Simulation summary

According to r²SCAN+rVV10, V$_3$MoN$_2$ in P3m1 has a calculated band gap of 0.00 eV.

According to r²SCAN, Ni$_3$AuCu$_2$Sn$_2$ in Amm2 has a density of states within about 0.2 eV of the Fermi level of 0.530 states/eV per atom.

According to HSE, Lu$_2$TaNbO$_8$ in P2 has an onset of strong absorption (10 per μm) of 5.709 eV, a reflectance at 589 nm of 14.16 %, a refractive index at 589 nm of 2.207, an extinction coefficient at 589 nm of 0.000, a refractive index at 193 nm of 2.964 and an extinction coefficient at 193 nm of 0.841.

At the r²SCAN level, Ag$_8$Cd in I4/mmm shows a calculated band gap of 0.00 eV.

According to DD-RSH-CAM, Al2SiSe in I-42d (at 4 GPa) has a calculated smallest direct gap of 1.875 eV.

According to revTPSS, Ti5Pt4NiGe5 in R3m (at 6 GPa) has a calculated smallest direct gap of 1.167 eV.

At the GGA-PBEsol level, Fe$_3$Co$_4$Sn in P4/mmm (constrained to the Fe$_3$Co$_4$Ge lattice) shows a net moment of 1.71 μB per atom.

At the SevenNet-0 (machine-learned potential) level, Ca$_2$Zn$_7$Al in P$\bar{4}$m2 shows a lowest optical phonon at the zone centre (negative if imaginary) of 51.64 cm⁻¹.